Simulation summary

According to DFT-r2SCAN, interstitial H diffusion in Ti3SiC2 (#194) (H adjacent to 2 Si and 1 Ti at the highest saddle for diffusion parallel to the (001) plane) has a partial charge on hydrogen from Bader analysis of -0.61 e and a H Bader volume of 5.3 Å³.

At the DFT-r2SCAN level, one H sitting in an O vacancy of amorphous Sn-Zn oxide having Sn:Zn = 1:1 (q = 0, d(H–Sn) = 1.76 Å, d(H–Zn) = 2.11 Å, d_min(H···O) = 2.47 Å) (remark: a learned potential made the glass) shows a net atomic charge of H from Bader analysis of -0.40 e.

According to DFT-r2SCAN, H at a vacancy trap on the Si sublattice of NbSi2 (#180) (H coordinated by 1 Si and 1 Nb) has a partial charge on hydrogen from Bader analysis of -0.55 e and a H Bader volume of 5.9 Å³.

At the DFT-r2SCAN level, V_OH defect (one H inside an O vacancy) in a-In-W-Zn-O with In:W:Zn = 3:1:2 (q = 0, d(H–Zn) = 1.86 Å, d(H–In) = 1.89 Å, d_min(H···O) = 2.53 Å) (remark: a learned potential made the glass) shows a net atomic charge of H from Bader analysis of -0.41 e.

At the DFT-r2SCAN level, one H sitting in an O vacancy of amorphous In-Ti oxide having In:Ti = 5:1 (In–H–In bridge in charge state 0, bonds of 1.85 and 1.93 Å, min. H···O separation 2.61 Å) (remark: a learned potential made the glass) shows a net atomic charge of H from Bader analysis of -0.47 e.

According to DFT-r2SCAN, an added hydrogen atom in amorphous Ru37Ta37N26 (in one cell, at the most stable site, with nearby atoms Ru 1.74, Ru 1.75, Ta 2.17 Å away) (remark: a learned potential made the glass) has an AIM charge of H of -0.26 e, an approximate partial volume of H of 2.0 Å³ and a maximum atomic displacement in the host (occurring for Ru) of 0.17 angstrom.